DFT results

According to DFT (r2SCAN), Mo_i migration in trigonal Ta2N (P-31m) has a QTAIM charge of Mo in the ground-state configuration of -0.88 e.
According to DFT (r2SCAN), vacancy-assisted Mo migration in cubic Al (Fm-3m) (occupying the Al lattice site, associated with a missing Al atom) has a Bader charge on Mo at the saddle point of -1.61 e, a transition-state molybdenum magnetic moment of 0.96 μB, a saddle-point relaxation volume of -5.2 Å³ and a nearest molybdenum-aluminum distance at the transition state of 2.58 Å.
At the DFT (r2SCAN) level, an extra Mo atom in borophosphosilicate glass with 3 B and 2 P per 14 Si (q = +3, ensemble mean over amorphous models, lowest-energy site in each) (remark: the glass is a bond-switching model) shows a Mo Bader charge of 2.01 e and a M_tot of 3 μB.
At the DFT (r2SCAN) level, vacancy-assisted Mo migration in hexagonal TaB2 (P6/mmm) (occupying the Ta lattice site, associated with a missing Ta atom) shows a QTAIM charge of Mo in the ground-state configuration of 0.95 e, a m_Mo, lowest-energy state of 0 μB, a relaxation volume in the lowest-energy state of -5.5 Å³, a d_min(Mo-B) in the lowest-energy configuration of 2.40 Å and a d_min(Mo-Ta) in the lowest-energy configuration of 3.08 Å.
At the r2SCAN on r2SCAN+rVV10 geometries level, a surface Mo atom (bonded to 10 Mo, and to C of the adsorbate; level with the adsorbate-free surface's top heavy atom) beside intact adsorbed Hf(NEt2)4 on bare (110)-oriented molybdenum surface (adsorbate coverage of 0.65 per nm²) shows a ground-state QTAIM charge of Mo of 0.05 e and a q_Bader(Mo) with the core hole (hole charge included) of -0.39 e.
At the DFT (r2SCAN) level, an extra Mo atom in amorphous SiO2 of low density (charge 0, mean over cells) (remark: the glass is a bond-switching model) shows an atoms-in-molecules charge of Mo in the pre-migration state of 0.93 e, a N↑ − N↓ in the initial state of migration of 4 μB, a nearest-neighbor distance of Mo in the initial state of migration of 1.98 Å and a host strain energy at the start of the migration path of 5.33 eV.
According to DFT (r2SCAN), Mo_i migration in hexagonal Ti3SiC2 (P63/mmc) has a QTAIM charge of Mo in the ground-state configuration of -0.62 e, a m_Mo, lowest-energy state of 0 μB, a relaxation volume in the lowest-energy state of 14.7 Å³, a d_min(Mo-Si) in the lowest-energy configuration of 2.36 Å and a d_min(Mo-Ti) in the lowest-energy configuration of 2.54 Å.